According to rev-vdW-DF2, CH₂CH* → C₂H₂* + H* on Mo(321) (remark: this method missed its lab check) has a forward barrier Ea,fwd, referenced to the adsorbed reactant of 0.26 eV.
At the optB88-vdW//rev-vdW-DF2 level, the decomposition of surface-bound Ru(CH₂CHCHCH₂) to surface-bound Ru(CH₂CHCHCH) and H on Ru(0001) with 11.8 coadsorbed O atoms per nm² (supercell area of 1.02 nm²) (remark: the same calculation in rev-vdW-DF2 missed its lab check on clean surfaces' barriers; the barrier may be too high, as the path starts above the reactants' lowest state) shows a forward barrier Ea,fwd, referenced to the adsorbed reactant of 1.47 eV and an ETS − E(separately adsorbed products) of 0.59 eV.
According to rev-vdW-DF2, the formation of Al(CH₃CH(CH₃)O)* and one I adatom from Al(CH₃CH(CH₃)O)I* on the Al-terminated (110) surface of γ-phase TiAl (remark: this method missed its lab check; the top lies below the separated reactants or products) has a forward barrier Ea,fwd, referenced to the adsorbed reactant of 0.66 eV.
According to r2SCAN+rVV10//rev-vdW-DF2, MoO₂Cl₂(ads) → MoO₂Cl(ads) + Cl(ads) on MoSi₂(112) (tetragonal, Si termination, O precoverage 12.1 nm⁻²) (supercell area of 1.24 nm²) (remark: the same calculation in rev-vdW-DF2 missed its lab check on clean surfaces' barriers; the surface itself rearranges; an adsorbed state may be short-lived; it may split as it lands; the layer has a lower arrangement that the search missed; the saddle has no imaginary mode on a rigid slab; the layer rearranges into a higher form than its reference, and a lower one may exist; may include a further rebuilding of the surface; DFT didn't follow the whole path) has a forward barrier Ea,fwd, referenced to the adsorbed reactant of 1.91 eV.
According to RPBE//rev-vdW-DF2, CHCHO(a) → HCO(a) + CH(a) on the rhodium (111) surface has a forward barrier Ea,fwd, referenced to the adsorbed reactant of 0.62 eV.
According to r2SCAN+rVV10//rev-vdW-DF2, the reaction IrO(Cp)* → IrO* + (Cp)* on Ir(111) (remark: the same calculation in rev-vdW-DF2 missed its lab check) has a forward barrier Ea,fwd, referenced to the adsorbed reactant of 0.51 eV.
At the RPBE//rev-vdW-DF2 level, CHC* dissociation into C2* and H* on the Si-terminated C49-TiSi₂(021) surface (a < c < b) shows a forward barrier Ea,fwd, referenced to the adsorbed reactant of 1.34 eV.
According to r2SCAN+rVV10//rev-vdW-DF2, CHNH* → CNH* + H* on Co/Si-terminated CoSi₂(110) (remark: the same calculation in rev-vdW-DF2 missed its lab check) has a forward barrier Ea,fwd, referenced to the adsorbed reactant of 1.28 eV.
According to rev-vdW-DF2, the dissociation of Ta(NH₃)Cl₂* into Ta(NH₂)Cl₂* and H* on N-terminated ε-TaN(101̄1) (remark: this method missed its lab check) has a forward barrier Ea,fwd, referenced to the adsorbed reactant of 0.70 eV.
At the r2SCAN+rVV10//rev-vdW-DF2 level, the reaction SiF4* → SiF3* + F* on Si-terminated TaSi2(10-12) (remark: the same calculation in rev-vdW-DF2 missed its lab check) shows a forward barrier Ea,fwd, referenced to the adsorbed reactant of 0.67 eV and an ETS − E(gas-phase reactant) of 0.40 eV.
At the r2SCAN+rVV10//rev-vdW-DF2 level, CHNH₂(ads) → CHNH(ads) + H(ads) on Si-terminated tetragonal WSi₂(112) (remark: the same calculation in rev-vdW-DF2 missed its lab check; the surface itself rearranges) shows a forward barrier Ea,fwd, referenced to the adsorbed reactant of 0.95 eV.
According to rev-vdW-DF2, AlH₃Cl* → AlH₃* + Cl* on Cu(111) (remark: this method missed its lab check) has a forward barrier Ea,fwd, referenced to the adsorbed reactant of 0.57 eV.